Calculated properties

| Crystal | Symmetry | System | Functional | Result |
|---|---|---|---|---|
| Ag2AlBO4 | I-4 | (100) surface, 9.6 Å film | r2SCAN+rVV10 | calculated bandgap 1.29 eV |
| orthorhombic PtSi2 (platinum silicide) | Pnnm, No. 58 | (100) face, slab thickness = 11.3 Å | r2SCAN+SOC | D(E) averaged from about 0.2 eV below to about 0.2 eV above E_F 0.437 states/eV per atom |
| Na2Te3Mo3O16 | C2 | neutral Li interstitial, 24-atom cell | DFT (r2SCAN) | total spin moment per cell 1 Bohr magnetons |
| rhombohedral CoPt2Ni4 intermetallic | R3m, No. 160 | (11-20) face, slab thickness = 3.9 Å | DFT-PBEsol | surface energy per unit area 2.41 J/m2 |